Calculated properties

LDA gives Na2Li2SnO4 (space group C2/m, No. 12) a volume of 11.6 Å³ per atom.